First-principles data

## Zr2AgCu (P4mm)
PET-OMat-S (machine-learned potential) results
maximum phonon frequency at Γ (simulation cell): 219.0 cm⁻¹

## Cu2PtTi (I4/mmm, tetragonal)
PBEsol results
compression modulus: 196 GPa

## AlWMoTi3 (I4/mmm, tetragonal)
optB88-vdW results
theoretical Eg: 0.0 eV

## CoCaOS (Cmc2_1, orthorhombic)
r2SCAN results
heat of formation: -1.9 eV per atom